First-principles data

According to HSE06 with spin-orbit coupling, BaLuO6PbTa (R3, No. 146) has a direct–fundamental bandgap difference ΔEg in HSE06 with SOC of 0.33 eV and a valley splitting Δv of the valence band edge at the HSE06 level of 11 meV.
At the HSE06 with spin-orbit coupling level, AlIO6Pb (P312, No. 149) shows a direct–fundamental bandgap difference ΔEg in HSE06 with SOC of 0.19 eV and a valley splitting Δv of the valence band edge at the HSE06 level of 2 meV.
According to HSE06 with spin-orbit coupling, Ba4SbTe2F7 (R3m) has a direct–fundamental bandgap difference ΔEg in HSE06 with SOC of 0.46 eV and a valley splitting Δv of the valence band edge at the HSE06 level of 138 meV.
According to HSE06 with spin-orbit coupling, BiO4Pb2Tl (P4mm, No. 99) has a direct–fundamental bandgap difference ΔEg in HSE06 with SOC of 0.16 eV and a valley splitting Δv of the valence band edge at the HSE06 level of 20 meV.
At the HSE06 with spin-orbit coupling level, PbHgS2 (P3m1) shows a direct–fundamental bandgap difference ΔEg in HSE06 with SOC of 0.07 eV and a valley splitting Δv of the valence band edge at the HSE06 level of 0.000 meV.
According to HSE06 with spin-orbit coupling, BiBrSrTe2 (P3m1, No. 156) has a direct–fundamental bandgap difference ΔEg in HSE06 with SOC of 0.11 eV and a valley splitting Δv of the valence band edge at the HSE06 level of 194 meV.
According to HSE06 with spin-orbit coupling, cinnabar (HgS) has a direct–fundamental bandgap difference ΔEg in HSE06 with SOC of 0.08 eV and a valley splitting Δv of the valence band edge at the HSE06 level of 0.000 meV.
According to HSE06 with spin-orbit coupling, BaPtSe (P213, No. 198) has a direct–fundamental bandgap difference ΔEg in HSE06 with SOC of 0.47 eV and a valley splitting Δv of the valence band edge at the HSE06 level of 142 meV.
At the HSE06 with spin-orbit coupling level, InSeCl (Cm) shows a direct–fundamental bandgap difference ΔEg in HSE06 with SOC of 0.05 eV and a valley splitting Δv of the valence band edge at the HSE06 level of 46 meV.
According to HSE06 with spin-orbit coupling, ordered Ga0.5Al0.5Te (I4cm, No. 108) has a direct–fundamental bandgap difference ΔEg in HSE06 with SOC of 0.05 eV and a valley splitting Δv of the valence band edge at the HSE06 level of 2 meV.
According to HSE06 with spin-orbit coupling, BiO2Tl (P4mm, No. 99) has a direct–fundamental bandgap difference ΔEg in HSE06 with SOC of 0.38 eV and a valley splitting Δv of the valence band edge at the HSE06 level of 26 meV.